* SY4 [R-3m, #166]: MACE-MPA-0 (machine-learned potential) E_form -0.76 eV per atom
* HfMoWC2 [R3m]: DFT-PBEsol atomic volume 12.4 Å3/atom
* SiTi [P63/mmc, #194]: PBEsol+DMFT long-time d-shell moment in the paramagnet (maximum over sites) 0.125 μ_B, largest instantaneous d-electron local moment 1.645 μ_B, mass enhancement m*/m 1.153
* Zr2SnS6 [C2/m]: r2SCAN+D3(BJ) atomic volume 23.0 Å3/atom
* ilmenite-type LiNbO3 [R-3], -0.5% biaxial strain in the (0001) plane: DFT (r2SCAN) strain energy per atom 0.573 meV/atom, average in-plane stress (σxx + σyy)/2 (tensile > 0) -1.672 GPa
* ZrMoN2 [P-6]: DFT-PBEsol (remark: doubtful) ab-plane electron-phonon resistivity at 300 K 34.16 μΩ-cm, ρph(300 K) along c 62.57 μΩ-cm, electron-phonon coupling constant λ 0.157, mean free path le of conduction electrons at 300 K 11.50 nm
* Mo5Al [Cmmm]: rev-vdW-DF2 average DOS within approximately ±0.2 eV of the Fermi level 0.966 states/eV per atom
* ordered Cs0.75Rb1.25Te [Pm, #6]: PET-OMAD-S (machine-learned potential) E_form -0.99 eV per atom